{"formula": "Ir", "sg": "Fm-3m, #225", "case": "interstitial H, additional low-lying site, H in 4-fold Ir coordination, offset by 1.67 Å from the nearest unrelaxed Ir position", "xc": "DFT-r2SCAN", "shortest H-Ir distance [Å]": 1.77}
{"formula": "a-Si3N4 with 4.3 NH2/nm² and 4.3 NH/nm²", "case": "reaction N-H* + HfCl4 → N-HfCl3* + HCl at a full inhibitor layer of butanal (bound by butanal → C4H8O*; 0.9 per nm²), 1.16 nm² surface unit cell, gas-phase pressure of 10 Pa", "xc": "transition-state theory on HSE06-D3(BJ)//r²SCAN+rVV10", "remark": "not checked against measurements; from a constrained structure, not a true saddle; its edge-sharing tetrahedra may be unusually reactive; one patch of a glass that a learned potential made; the slab has a lower form; with estimated vibrations", "Arrhenius activation energy of the reaction from the adsorbed state (250 °C) [eV]": 0.71, "log10 of the rate constant of the reaction from the adsorbed state in s⁻¹ (250 °C)": 6.3, "log10 of the reverse rate constant in s⁻¹ (250 °C)": 12.4, "log10 of the reaction probability per collision (250 °C)": 0.0}